First-principles data

According to PET-OMAD-S (machine-learned potential), ordered Hf1.5Ti0.5N in Amm2 ((001)-plane biaxial strain: +1%) has a total energy per atom referenced to zero strain of 3.033 meV/atom and an average in-plane stress (tensile positive) of 3.573 GPa.

At the MACE-MPA-0 (machine-learned potential) level, FeCo2Ni2 in R3m ((0001)-plane biaxial strain: -1.5%) shows a total energy per atom referenced to zero strain of 6.603 meV/atom and an average in-plane stress (tensile positive) of -6.590 GPa.

According to rev-vdW-DF2, monoclinic Ba2BiTaO6 (uniaxial [100] strain of +2%, laterally clamped) has a total energy per atom referenced to zero strain of 4.358 meV/atom and a stress along the uniaxial loading direction (positive for tension) of 4.047 GPa.

At the PET-OMAD-S (machine-learned potential) level, Mo4Ru6CoNi in Cm (+0.75% uniaxial strain parallel to [001]) shows a total energy per atom referenced to zero strain of 0.547 meV/atom and a stress along the uniaxial loading direction (positive for tension) of 1.759 GPa.

At the PET-OMat-S (machine-learned potential) level, Si3C4 in C2/m (+3% [100]/[010] shear strain) shows a total energy per atom referenced to zero strain of 5.022 meV/atom and a σ_shear of 5.350 GPa.

According to DFT-HSE06, Ba5Ga5Sn in P-6m2 ((0001)-plane biaxial strain: +3.6%) (remark: doubtful) has a total energy per atom referenced to zero strain of 9.861 meV/atom.

At the MACE-MPA-0 (machine-learned potential) level, ScAg3As2O8 in C2/m (+2.4% biaxial strain in the (100) plane, other dimensions held) shows a total energy per atom referenced to zero strain of 7.195 meV/atom and an average in-plane stress (tensile positive) of 3.170 GPa.

According to DFT-PBEsol, BaSrPbF6 in Imm2 (uniaxial [100] strain of +2%, laterally clamped) has a total energy per atom referenced to zero strain of 1.583 meV/atom and a stress along the uniaxial loading direction (positive for tension) of 1.969 GPa.

According to PET-MAD-S 1.6 (machine-learned potential), CdSiN2 in I-42d (+2.4% (001) biaxial strain, out-of-plane dimension fixed) has a total energy per atom referenced to zero strain of 17.64 meV/atom and an average in-plane stress (tensile positive) of 9.519 GPa.

At the DFT-PBEsol level, tetragonal LaVO4 in I41/amd (+2.25% biaxial strain in the (001) plane, other dimensions held) shows a total energy per atom referenced to zero strain of 9.304 meV/atom and an average in-plane stress (tensile positive) of 4.436 GPa.

According to r²SCAN+D3(BJ), Sn3Zr2SSe9 in P3m1 (+3% uniaxial strain along [11-20], other dimensions held) has a total energy per atom referenced to zero strain of 7.687 meV/atom and a stress along the uniaxial loading direction (positive for tension) of 3.149 GPa.

According to AM05, BaSrAgBi in F-43m (-1% biaxial strain in the (111) plane) has a total energy per atom referenced to zero strain of 1.426 meV/atom and an average in-plane stress (tensile positive) of -0.658 GPa.

According to PET-OMat-S (machine-learned potential), Zr2TiWSi4 in Pm ((001)-plane biaxial strain: +2.25%) has a total energy per atom referenced to zero strain of 14.49 meV/atom and an average in-plane stress (tensile positive) of 5.920 GPa.

According to DFT-PBEsol, a sheet of Sn2SeTe (-1.2% biaxial strain in its plane) has a total energy per atom referenced to zero strain of 3.147 meV/atom and an average in-plane stress (tensile positive) of -1.671 N/m.

According to DFT-HSE06, Ba2Cu4Sn3Bi in P-4m2 ((100)-plane biaxial strain: -2%) has a total energy per atom referenced to zero strain of 6.479 meV/atom and an average in-plane stress (tensile positive) of -2.112 GPa.

According to DFT-PBEsol, NiAgGa4 in P4/mmm (-3% uniaxial strain along [001]) (remark: doubtful) has a total energy per atom referenced to zero strain of 2.149 meV/atom.

According to MACE-MPA-0 (machine-learned potential), SnCd5Se3TeS2 in Cm (+3% [010]/[100] shear strain) has a total energy per atom referenced to zero strain of 1.307 meV/atom and a σ_shear of 0.556 GPa.

According to HSEsol, Fe3Sn in P63/mmc ((10-10)-plane biaxial strain: +0.5%) (remark: doubtful) has a total energy per atom referenced to zero strain of 0.505 meV/atom and an average in-plane stress (tensile positive) of 1.122 GPa.

According to DFT-PBEsol, AgCuHgGeTe4 in I-4 (+1.6% uniaxial strain parallel to [110]) has a total energy per atom referenced to zero strain of 1.063 meV/atom and a stress along the uniaxial loading direction (positive for tension) of 0.738 GPa.

According to PET-OMAD-S (machine-learned potential), NiPdAuZn3 in I4/mmm (-1.5% biaxial strain in the (110) plane) has a total energy per atom referenced to zero strain of 3.516 meV/atom and an average in-plane stress (tensile positive) of -2.616 GPa.

At the PET-MAD-S 1.6 (machine-learned potential) level, B11 TiCu (+0.75% [110]/[001] shear strain) shows a total energy per atom referenced to zero strain of 0.240 meV/atom and a σ_shear of 0.694 GPa.

According to DFT-PBEsol, BaCrO4 in I41/a (-0.5% uniaxial strain along [100]) has a total energy per atom referenced to zero strain of 0.054 meV/atom and a stress along the uniaxial loading direction (positive for tension) of -0.150 GPa.

At the DFT-r2SCAN level, LiLu2NbO6 in P21/c ((010)-plane biaxial strain: +1.6%) shows a total energy per atom referenced to zero strain of 3.050 meV/atom and an average in-plane stress (tensile positive) of 2.598 GPa.

According to DFT-PBEsol, MgHg5S2Te4 in P3m1 ((0001)-plane biaxial strain: -1.2%) has a total energy per atom referenced to zero strain of 2.259 meV/atom and an average in-plane stress (tensile positive) of -0.920 GPa.

At the DFT-PBEsol level, AgGa2PSe2 in I-4m2 ((001)-plane biaxial strain: +1%) shows a total energy per atom referenced to zero strain of 1.033 meV/atom and an average in-plane stress (tensile positive) of 0.776 GPa.

At the DFT-PBEsol level, a 2D form of SnMoS4 (ε_biax = +3.2% in plane) shows a total energy per atom referenced to zero strain of 15.43 meV/atom and an average in-plane stress (tensile positive) of 2.313 N/m.

According to DFT-r2SCAN, ordered CdTe0.75Se0.25 in P-43m (+1.6% (001) biaxial strain, out-of-plane dimension fixed) (remark: doubtful) has a total energy per atom referenced to zero strain of 4.045 meV/atom.

According to N12, B20 cobalt monosilicide in P213 ((110)-plane biaxial strain: +3%) has a total energy per atom referenced to zero strain of 22.41 meV/atom and an average in-plane stress (tensile positive) of 10.86 GPa.

According to rev-vdW-DF2, ScInTe3 in Cmc21 (-3% uniaxial strain parallel to [100]) has a total energy per atom referenced to zero strain of 4.904 meV/atom and a stress along the uniaxial loading direction (positive for tension) of -1.607 GPa.

According to revTPSS, LiAgCrO4 in I-4 (+3.6% uniaxial strain along [001], other dimensions held) has a total energy per atom referenced to zero strain of 2.866 meV/atom and a stress along the uniaxial loading direction (positive for tension) of 1.958 GPa.

At the PET-OMAD-S (machine-learned potential) level, TiMo2Si3Ge3 in C2 (+1.2% uniaxial strain along [010]) shows a total energy per atom referenced to zero strain of 1.669 meV/atom and a stress along the uniaxial loading direction (positive for tension) of 3.088 GPa.

According to DFT-r2SCAN, CdMoN2 in P63mc (-1.5% uniaxial strain along [0001]) (remark: doubtful) has a total energy per atom referenced to zero strain of 3.513 meV/atom.